Simulation summary

According to r²SCAN, Sc3AgAu in Cmcm has a mean net atomic charge of Sc from Bader analysis of 1.27 e, a mean net atomic charge of Ag from Bader analysis of -1.47 e and a mean net atomic charge of Au from Bader analysis of -2.11 e. At the r²SCAN level, CaCr2O6S2Sr4 in P-4m2 shows a mean net atomic charge of Sr from Bader analysis of 1.57 e, a mean net atomic charge of Ca from Bader analysis of 1.47 e, a mean net atomic charge of Cr from Bader analysis of 1.75 e, a mean net atomic charge of O from Bader analysis of -1.37 e and a mean net atomic charge of S from Bader analysis of -1.50 e. At the r²SCAN level, GaMg5Sn4 in P4/mmm shows a mean net atomic charge of Mg from Bader analysis of 1.48 e, a mean net atomic charge of Ga from Bader analysis of -1.72 e and a mean net atomic charge of Sn from Bader analysis of -1.42 e. At the r²SCAN level, AgCu2NiSc4 in R-3m shows a mean net atomic charge of Sc from Bader analysis of 1.50 e, a mean net atomic charge of Ni from Bader analysis of -1.80 e, a mean net atomic charge of Cu from Bader analysis of -1.36 e and a mean net atomic charge of Ag from Bader analysis of -1.48 e. According to r²SCAN, AgIn12Ga6 in R-3 has a mean net atomic charge of Ag from Bader analysis of -0.31 e, a mean net atomic charge of In from Bader analysis of 0.11 e and a mean net atomic charge of Ga from Bader analysis of -0.17 e. At the r²SCAN level, Au2In3PtSc3 in P-62m shows a mean net atomic charge of Sc from Bader analysis of 1.62 e, a mean net atomic charge of Pt from Bader analysis of -1.65 e, a mean net atomic charge of Au from Bader analysis of -1.76 e and a mean net atomic charge of In from Bader analysis of 0.11 e. According to r2SCAN+rVV10, cesium europium tribromide (CsEuBr3) in Pnma has a mean net atomic charge of Cs from Bader analysis of 0.86 e, a mean net atomic charge of Eu from Bader analysis of 1.53 e and a mean net atomic charge of Br from Bader analysis of -0.79 e. According to r2SCAN+U, MoO6Sr2U in P2_1/c has a mean net atomic charge of Sr from Bader analysis of 1.62 e, a mean net atomic charge of U from Bader analysis of 2.73 e, a mean net atomic charge of Mo from Bader analysis of 1.98 e and a mean net atomic charge of O from Bader analysis of -1.33 e.